DFT results

Calculations on Zn-on-Hf substitutional defect near the amorphous HfO2/amorphous InGaZn4O7 heterointerface (2.5 Å from interface 1 in a-HfO2, coordinated by 7 O) with r²SCAN (remark: one site in one model; a metastable level in HSE06; the same calculation in HSE06 missed its lab check) yield an ε(+1/0) − E_VBM, a-InGaZn4O7 of 0.41 eV, an ε(0/-1) − E_VBM, a-InGaZn4O7 of 0.84 eV and an ε(-1/-2) − E_VBM, a-InGaZn4O7 of 0.71 eV. With HSE, we obtain for interstitial Ga near the interface of amorphous Al2O3 on amorphous InGaZn4O7 (4.7 Å into the amorphous Al2O3 from interface 1, bonded to 5 O at charge +3, bonded to 1 Al + 2 O at charge +1) (remark: one site in one model; a metastable level; not converged with the cell's size; this method missed its lab check) an ε(+2/+1) − E_VBM, a-InGaZn4O7 of 2.14 eV, a trap level (+2/+1) below E_C of a-InGaZn4O7 of 0.33 eV, an ε(+2/+1) − E_VBM, a-Al2O3 of 2.26 eV and a trap level (+2/+1) below E_C of a-Al2O3 of 3.18 eV.